amorphous InGaZnO4 with a low mass density of 5.24 g cm⁻³, O atom (bonded to 2 In, 1 Ga and 1 Zn; to 1 In, 1 Ga and 1 Zn without the defect; 3.41 Å from the defect) at an O vacancy (charge 0; the missing O was bonded to 2 Ga and 1 Zn; nearest metals Zn at 1.4 Å, Ga at 1.7 Å, Ga at 2.8 Å, Ga at 3.6 Å and In at 3.7 Å) by DFT-r2SCAN (remark: such values missed their lab check; a learned potential made the glass) => quadrupole coupling C_Q of ¹⁷O 1.98 MHz, field-gradient asymmetry η 0.83